Computed values

With transition-state theory on HSE06-D3(BJ)//r2SCAN+rVV10, we obtain for the reaction O-H* + Mo(MeCp)(CO)2(NO) → O-Mo(CO)2(NO)* + MeCpH (Mo(MeCp)(CO)2(NO) = dicarbonyl(methylcyclopentadienyl)(nitrosyl)molybdenum) at a full inhibitor layer of acetylacetone (enol) (bound by Hacac + OH* → C5H7O2* + H2O; 3.6 per nm²), less one molecule per cell, on amorphous Al₂O₃ film surface with an areal OH density of 7.2/nm² (1.11 nm² slab cell, gas phase at 10 Pa) (remark: not checked against measurements; one patch of a glass that a learned potential made; the slab has a lower form; with estimated vibrations) a log₁₀ of the net reaction rate per surface site (s⁻¹) at 150 °C, side reactions ignored of -18.7, a log₁₀ of the net reaction rate per surface site (s⁻¹) at 250 °C, side reactions ignored of -15.5 and a log₁₀ of the net reaction rate per surface site (s⁻¹) at 350 °C, side reactions ignored of -13.4.

Calculations on the reaction Hf(NEtMe)4 → Hf(NEtMe)3* + NEtMe* (Hf(NEtMe)4 = tetrakis(ethylmethylamido)hafnium) at a full inhibitor layer of trimethoxy(propyl)silane (bound by Si(nPr)(OMe)3 → SiC6H15O3* + ½ H2; 1.9 per nm²) on clean ruthenium (0001) surface (1.57 nm² slab cell, gas phase at 10 Pa) with transition-state theory on optB88-vdW//r2SCAN+rVV10 (remark: not checked against measurements; the inhibitors move aside, over an unknown barrier; with estimated vibrations) yield a log₁₀ of the net reaction rate per surface site (s⁻¹) at 150 °C, side reactions ignored of -25.6, a log₁₀ of the net reaction rate per surface site (s⁻¹) at 250 °C, side reactions ignored of -22.0 and a log₁₀ of the net reaction rate per surface site (s⁻¹) at 350 °C, side reactions ignored of -19.6.

With transition-state theory on HSE06-D3(BJ)//r2SCAN+rVV10, we obtain for the reaction PhCOOH → C7H5O2* + H* (by O-H scission, opening one of the surface's Si-O bonds; PhCOOH = benzoic acid) on methylated a-SiO₂ (SiOCH model) with 2.8 Si-CH₃ and 1.4 OH per nm² (1.45 nm² slab cell, gas phase at 10 Pa) (remark: r2SCAN+rVV10 missed its lab check on sticking probabilities; one patch of a glass that a learned potential made; the product can fall back, so it assumes a further step that takes 1 s; the slab may have a lower form; with estimated vibrations) a log₁₀ of the net reaction rate per surface site (s⁻¹) at 150 °C, side reactions ignored of -14.5, a log₁₀ of the net reaction rate per surface site (s⁻¹) at 250 °C, side reactions ignored of -14.5, a log₁₀ of the net reaction rate per surface site (s⁻¹) at 350 °C, side reactions ignored of -14.5 and a log₁₀ of the net reaction rate per surface site (s⁻¹) at 450 °C, side reactions ignored of -14.5.

Calculations on the reaction [C5H7O2]* + Hf(NMe2)4 → NMe2* + [C5H7O2]Hf(NMe2)3 (Hf(NMe2)4 = tetrakis(dimethylamido)hafnium) at a full inhibitor layer of acetylacetone (enol) (bound by Hacac + NH2* → C5H7O2* + NH3; 3.4 per nm²) on a-Si₃N₄ with 4.3 NH₂/nm² and 4.3 NH/nm² (1.16 nm² slab cell, gas phase at 10 Pa) with transition-state theory on rev-vdW-DF2//r2SCAN+rVV10 (remark: not checked against measurements; from a constrained structure, not a true saddle; its edge-sharing tetrahedra may be unusually reactive; one patch of a glass that a learned potential made; other bonds change too; the final products' energy is unknown; the slab has a lower form; with estimated vibrations) yield a log₁₀ of the net reaction rate per surface site (s⁻¹) at 150 °C, side reactions ignored of -64.0, a log₁₀ of the net reaction rate per surface site (s⁻¹) at 250 °C, side reactions ignored of -53.0 and a log₁₀ of the net reaction rate per surface site (s⁻¹) at 350 °C, side reactions ignored of -45.6.

Calculations on the reaction RuCp2 → C10H9Ru* + H* (by C-H scission; RuCp2 = bis(cyclopentadienyl)ruthenium) at a full inhibitor layer of butylphosphonic acid (bound by BuPO3H2 → PC4H10O3* + ½ H2; 5.4 per nm²), less one molecule per cell, on clean copper (111) surface (1.48 nm² slab cell, gas phase at 10 Pa) with transition-state theory on r2SCAN+rVV10 (remark: not checked against measurements; a higher saddle may lie on the way; an unconfirmed saddle; assumes that the H is carried off; the inhibitors move aside, over an unknown barrier; the reference layer relaxed to a lower form; with estimated vibrations) yield a log₁₀ of the net reaction rate per surface site (s⁻¹) at 150 °C, side reactions ignored of -34.3, a log₁₀ of the net reaction rate per surface site (s⁻¹) at 250 °C, side reactions ignored of -27.7 and a log₁₀ of the net reaction rate per surface site (s⁻¹) at 350 °C, side reactions ignored of -23.2.

With transition-state theory on optB88-vdW//r2SCAN+rVV10, we obtain for the reaction BuCHCH2 → C6H11* + H* (by C-H scission, with the H going to the surface's N; BuCHCH2 = 1-hexene) on bare TiN(100) (1.16 nm² cell, gas at 10 Pa) (remark: r2SCAN+rVV10 missed its lab check on sticking probabilities; crowded by its periodic images; the product can fall back, so it assumes a further step that takes 1 s; with estimated vibrations) a log₁₀ of the net reaction rate per surface site (s⁻¹) at 150 °C, side reactions ignored of -14.9, a log₁₀ of the net reaction rate per surface site (s⁻¹) at 250 °C, side reactions ignored of -14.7, a log₁₀ of the net reaction rate per surface site (s⁻¹) at 350 °C, side reactions ignored of -14.6 and a log₁₀ of the net reaction rate per surface site (s⁻¹) at 450 °C, side reactions ignored of -14.4.

Calculations on the reaction H2 → H* + H* on Cu₂O(100) with 5.6 bridging OH/nm² (model of native copper oxide) (1.43 nm² slab cell, gas phase at 10 Pa) with transition-state theory on r2SCAN+rVV10 (remark: this method missed its lab check on barriers; a higher saddle may lie on the way; a lower path may exist; the product can fall back, so it assumes a further step that takes 1 s; with estimated vibrations) yield a log₁₀ of the net reaction rate per surface site (s⁻¹) at 150 °C, side reactions ignored of -12.5, a log₁₀ of the net reaction rate per surface site (s⁻¹) at 250 °C, side reactions ignored of -11.3, a log₁₀ of the net reaction rate per surface site (s⁻¹) at 350 °C, side reactions ignored of -11.4 and a log₁₀ of the net reaction rate per surface site (s⁻¹) at 450 °C, side reactions ignored of -11.5.

With transition-state theory on rev-vdW-DF2//r2SCAN+rVV10, we obtain for the reaction Hf(NMe2)4 → C8H23HfN4* + H* (by C-H scission; Hf(NMe2)4 = tetrakis(dimethylamido)hafnium) at a full inhibitor layer of 1-hexyne (bound by BuCCH → C6H9* + ½ H2; 5.4 per nm²), less one molecule per cell, on clean tungsten (110) surface (1.48 nm² slab cell, gas phase at 10 Pa) (remark: not checked against measurements; a product has no bond to the surface, and might desorb; assumes that the H is carried off; with estimated vibrations) a log₁₀ of the net reaction rate per surface site (s⁻¹) at 150 °C, side reactions ignored of -21.6, a log₁₀ of the net reaction rate per surface site (s⁻¹) at 250 °C, side reactions ignored of -18.8 and a log₁₀ of the net reaction rate per surface site (s⁻¹) at 350 °C, side reactions ignored of -16.8.

With transition-state theory on HSE06-D3(BJ)//r2SCAN+rVV10, we obtain for the reaction O-H* + HfCl4 → O-HfCl3* + HCl at a full inhibitor layer of (dimethylamino)trimethylsilane (bound by SiMe3(NMe2) + H* → SiC3H9* + C2H7N; 2.5 per nm²) on amorphous HfO₂ film surface with an areal OH density of 6.7/nm² (1.19 nm² slab cell, gas phase at 10 Pa) (remark: not checked against measurements; one patch of a glass that a learned potential made; with estimated vibrations) a log₁₀ of the net reaction rate per surface site (s⁻¹) at 150 °C, side reactions ignored of 1.0, a log₁₀ of the net reaction rate per surface site (s⁻¹) at 250 °C, side reactions ignored of 2.7 and a log₁₀ of the net reaction rate per surface site (s⁻¹) at 350 °C, side reactions ignored of 2.1.

Calculations on the reaction Mo(cht)(CO)3 → Mo(cht)(CO)3* (between the inhibitors; Mo(cht)(CO)3 = tricarbonyl(cycloheptatriene)molybdenum) at a full inhibitor layer of ethanol (bound by EtOH → C2H5O* + ½ H2; 5.9 per nm²), less one molecule per cell, on clean molybdenum (110) surface (1.54 nm² slab cell, gas phase at 10 Pa) with transition-state theory on r2SCAN+rVV10 (remark: not checked against measurements; from a constrained structure, not a true saddle; the inhibitors move aside, over an unknown barrier; the reference layer relaxed to a lower form; the top may be a constrained point on the way into the layer; with estimated vibrations) yield a log₁₀ of the net reaction rate per surface site (s⁻¹) at 150 °C, side reactions ignored of -9.4, a log₁₀ of the net reaction rate per surface site (s⁻¹) at 250 °C, side reactions ignored of -8.4 and a log₁₀ of the net reaction rate per surface site (s⁻¹) at 350 °C, side reactions ignored of -7.7.

With transition-state theory on r2SCAN+rVV10, we obtain for the reaction C4H9S* → C4H8 + S* + H* at a full inhibitor layer of butanethiol (bound by BuSH + OH* → C4H9S* + H2O; 2.7 per nm²) on amorphous TiO2 with 4.1 OH per nm² (1.46 nm² cell) (remark: this method missed its lab check on layers' densities and losses; one patch of a glass that a learned potential made; other bonds change too; the loss may only thin the layer; with estimated vibrations) a log₁₀ of the net reaction rate per surface site (s⁻¹) at 150 °C, side reactions ignored of -11.4, a log₁₀ of the net reaction rate per surface site (s⁻¹) at 250 °C, side reactions ignored of -6.8, a log₁₀ of the net reaction rate per surface site (s⁻¹) at 350 °C, side reactions ignored of -3.7 and a log₁₀ of the net reaction rate per surface site (s⁻¹) at 450 °C, side reactions ignored of -1.4.

Calculations on the reaction BuPO3H2 → O2P(OH)Bu* + H* (by O-H scission; BuPO3H2 = butylphosphonic acid) on amorphous Ta2O5 with 4.7 OH per nm² (1.27 nm² cell, gas at 10 Pa) with transition-state theory on HSE06-D3(BJ)//r2SCAN+rVV10 (remark: r2SCAN+rVV10 missed its lab check on sticking probabilities; one patch of a glass that a learned potential made; the product can fall back, so it assumes a further step that takes 1 s; the slab has a lower form; with estimated vibrations) yield a log₁₀ of the net reaction rate per surface site (s⁻¹) at 150 °C, side reactions ignored of -3.0, a log₁₀ of the net reaction rate per surface site (s⁻¹) at 250 °C, side reactions ignored of -2.3, a log₁₀ of the net reaction rate per surface site (s⁻¹) at 350 °C, side reactions ignored of -1.9 and a log₁₀ of the net reaction rate per surface site (s⁻¹) at 450 °C, side reactions ignored of -2.9.